Computed values

According to HISS, monoclinic Pb3SSe2 in #12 has a computed VBM–CBM gap of 0.90 eV.